Computed values

| Compound | Space group | Case | Functional | ρλ along the c-axis [10⁻¹⁶ Ω m²] |
|---|---|---|---|---|
| ZnNiGaAl | P4mm | - | GGA-PBEsol | 15.27 |
| Li₂Ni₃Ti | P4/mmm, no. 123 | on the lattice of TiNi3Zn2 | GGA-PBEsol | 10.65 |